Simulation summary

AlTe in P6_3/mmc | r²SCAN+rVV10 | shear modulus: 16 GPa | Young's modulus: 39 GPa
Sc5Se4S in I4/m | r2SCAN | shear modulus: 49 GPa | Young's modulus: 123 GPa
CdZnP4 in Pc | r2SCAN | shear modulus: 37 GPa | Young's modulus: 95 GPa
TiRe2O6 in Pbcn | r²SCAN+U | shear modulus: 123 GPa | Young's modulus: 318 GPa